We ran r2SCAN on r2SCAN+rVV10 geometries on a C atom (bonded to 3 H and Pt; C-Pt 2.03 Å; one of 2 alike) of intact adsorbed Pt(MeCp)Me3 on unpassivated silicon (100) in the p(2×2) tilted-dimer structure (at a coverage of 0.85/nm²) (remark: partly dissociated, with a bond stretched by over 18%; at best metastable, as a reacted form is lower) and found that its ground-state Bader charge of C is -0.02 e and its range (max − min) of C 1s shifts over like atoms in the initial-state approximation is 0.48 eV.
We ran ωB97M-V//ωB97X-D3(BJ) on the gas-phase dissociation RuCpEt(CO)⁻ (rearranged) → RuEt(CO) + Cp⁻ (remark: not checked against measurements) and found that its dissociation energy (T = 0 K) is 3.02 eV.
When the reaction CoCp2 → Co(C5H5)* + C5H5* (CoCp2 = bis(cyclopentadienyl)cobalt) at a full inhibitor layer of aniline (bound by aniline → C6H6N* + ½ H2; 5.4 per nm²), less one molecule per cell, on Cu (111), bare (1.48 nm² supercell, gas pressure 10 Pa) is calculated with transition-state theory on rev-vdW-DF2//r2SCAN+rVV10 (remark: not checked against measurements; a surface atom is drawn up, over an unknown barrier; from a constrained structure, not a true saddle; with estimated vibrations), the decadic logarithm of the rate coefficient in s⁻¹ for reaction out of the adsorbed state at 250 °C is -27.3.
When an O–vacancy defect pair (O(N)–Vac(Si)) in orthorhombic Si₂N₂O (Cmc2₁, No. 36) (charge -2, spin 1/2, about C1 symmetry, nucleus: Si with 3 N at 1.64 to 1.77 Å and 1 O at 1.65 Å, 3.08 Å from the atom with the most spin) is calculated with DD-PBE0 on HSE06 geometries, the atomic spin population (Voronoi partitioning) is -0.003 electrons.
When near-interface Si_C in SiO₂/4H-SiC (polar faces) (5.8 Å into 4H-SiC from interface 2 (C face, (0001̄), 4H-SiC/SiO₂), site bonded to 4 Si) is calculated with HSE06 (remark: one site in one model; one charge is only metastable; this method missed its lab check), the vertical (+2 → +1) level relative to the valence band maximum of 4H-SiC is 0.04 eV, the E(q = +1, geometry of q = +2) − E(q = +1, relaxed geometry) is 0.28 eV and the mass-weighted atomic displacement on charge capture or emission, ΔQ (+2/+1) is 0.8 amu^½ Å.
We ran PBEsol ΔSCF on r2SCAN+rVV10 geometries on an Al atom (in CH3Al; bonded to C, and to 3 Ru of the surface) of reacted AlMe3 (split into CH3Al (on Ru) and 2 × CH3 (on Ru)) on bare (0001)-oriented ruthenium surface (at a coverage of 0.99/nm²) (remark: its lab check passed, but had no case like this; its calibration, in a metal, may not carry over; other products may be lower) and found that its Al 2p3/2 BE (vs. EF, one-point calibration to experiment) is 72.28 eV.
We ran CCSD(T)//PBE0-D3(BJ) on the gas-phase reaction SiMe2Cl2 + NH3 → SiMe2Cl(NH2) + HCl and found that its reaction enthalpy at 298 K is 34.7 kJ/mol.
When a C atom (bonded to 3 H and N; one of 6 alike) of intact adsorbed HfCp(NMe2)3 on bare Rh(111) (coverage 1.01 per nm²) is calculated with RPBE ΔSCF on r2SCAN+rVV10 geometries (remark: not checked against measurements), the C 1s CLS (ref.: C bonded to 3 H and N in HfCp(NMe2)3 gas, WF of adsorbate-free surface added) is -0.31 eV.
We ran LAK on r2SCAN geometries on an H atom (no metal; nearest O at 2.31 and 2.46 Å) with the most spin in its sphere at an O vacancy holding two H (charge +1; as unbonded H and H on metal; the missing O was bonded to 3 Ga; nearest metals Ga at 1.7 Å, Ga at 2.1 Å, Ga at 2.5 Å, Ga at 3.0 Å and Ga at 3.4 Å) in amorphous Ga-Zn oxide (Ga:Zn = 5:1) (remark: a learned potential made the glass; this form is never the stable one in HSE06) and found that its Fermi contact term of the ¹H hyperfine interaction is 1280 MHz, its ¹H hyperfine interaction along the principal axis of weakest coupling is 1275 MHz, its principal hyperfine parameter Aii of ¹H (second largest in magnitude) is 1281 MHz and its largest-magnitude eigenvalue of the ¹H hyperfine matrix is 1284 MHz.
We ran HSE06 on In-doped wurtzite AlN with In on 25% of cation sites, confined to alternate (0001) planes (no external stress, supercell composition Al₃₆In₁₂N₄₈) and found that its ε11^S (static, ⊥ c) is 8.68 and its ε∥(0) for E ∥ c at fixed strain is 9.60.
We ran ωB97M-V//r2SCAN+rVV10 on the reaction Zr* + 4 F* + Hdmae(g) → Zr vacancy + ZrF3(dmae)(g) + HF(g) (dmae = 2-dimethylaminoethoxide) at a top Zr atom (originally bonded to 6 F) on β-ZrF₄ (100) surface (surface unit cell of 1.54 nm²) (remark: r2SCAN+rVV10 missed its lab check on which materials etch) and found that its total reaction energy per atom removed is 3.18 eV.
When indium-doped germanium (Fd-3m) with a substitutional dopant concentration of 2.0×10²⁰ cm⁻³ (0.463 at.%) (neutral dopants in a periodic supercell, undoped r2SCAN lattice parameters, without SOC, CBM taken at L) is calculated with LAK on r2SCAN geometries (remark: not checked against measurements), the Fermi level penetration into the valence band (rigid bands of the pure host, same hole density) is 0.150 eV and the DOS(EF) of the pristine host under equivalent rigid-band hole doping is 2.1e+21 per eV per cm³.
When Mo in an interstitial position (Moᵢ) in tetragonal TiTaN₂ (I4₁/amd, No. 141) (ordered alloy) is calculated with PBEsol on r2SCAN geometries (remark: not checked against measurements), the dissolution energy of Mo, referenced to bulk Mo is 8.97 eV.
We ran ωB97M-V/C-PCM//B3LYP-D4 on the aqueous reaction H3PO4 + Ge(OH)2(GeH3)2 → P(O)(OH)2(OGe(OH)2(GeH3)) + GeH4 (undissociated molecules at 1 mol/L in pure water, no explicit solvent) (remark: checked against only a few measurements) and found that its ΔrG(25 °C) is -33.0 kJ/mol.
When an O atom (bonded to 1 In, 1 Ga and 1 Zn; 3.87 Å from the defect) at an O vacancy holding two H (charge +2; as one H on metal and a hydroxyl; the missing O was bonded to 2 Ga and 1 Zn; nearest metals Ga at 1.9 Å, Ga at 1.9 Å, Zn at 2.6 Å, In at 3.6 Å and Ga at 3.8 Å) in low-density amorphous InGaZnO₄ (5.24 g/cm³) is calculated with LAK on r2SCAN geometries (remark: such values missed their lab check; a learned potential made the glass), the ¹⁷O C_Q is 4.74 MHz.
We ran HSE06 on r2SCAN+rVV10 geometries on Y-doped wurtzite AlN with Y on 25% of cation sites (zero stress, one Al₃₆Y₁₂N₄₈ SQS supercell, best unconstrained minimum-energy path found for switching 48 f.u.) and found that its theoretical bandgap energy (at the transition state) is 3.7 eV.